DFT results

Calculations on La2MnPdO6 (P21/c) with r2SCAN+U yield a volume per atom of 13 Å³/atom.
With r2SCAN+U, we obtain for Rb2Fe2OCl6 (R-3m) a maximum local magnetic moment of 3.54 μ_B, a saturation magnetization of 0.00 T and an energy advantage of parallel spin alignment over the best alternative arrangement of -181.5 meV per magnetic atom.